According to r2SCAN with spin–orbit coupling, La4NS3Cl3 (P63mc) has a spin splitting of the valence band of 17 meV and a spin splitting of the conduction band of 0.00 meV.
At the r2SCAN with spin–orbit coupling level, Rb2K2HgBi2 (No. 166) shows a spin splitting of the valence band of 0.00 meV, a valence-band linear Rashba/Dresselhaus spin-splitting coefficient of 0.00 eV Å, a spin splitting of the conduction band of 0.00 meV and a conduction-band spin-splitting constant α of 0.00 eV Å.
At the r2SCAN with spin–orbit coupling level, Tl3NbSe4 (No. 217) shows a spin splitting of the valence band of 13 meV, a valence-band linear Rashba/Dresselhaus spin-splitting coefficient of 0.37 eV Å, a CB split-off energy of 0.22 eV and a spin splitting of the conduction band of 0.00 meV.
At the r2SCAN with spin–orbit coupling level, scheelite-type ZrGeO4 shows a spin splitting of the valence band of 0.00 meV, a valence-band linear Rashba/Dresselhaus spin-splitting coefficient of 0.00 eV Å, a spin splitting of the conduction band of 0.00 meV and a conduction-band spin-splitting constant α of 0.00 eV Å.